- C2H6Zn (space group P21/c), at 4 GPa: TASK calculated electronic band gap 5.45 eV
- PbTe7Zn6 (space group R3m, no. 160): GGA-PBEsol CBM effective mass 0.86 m₀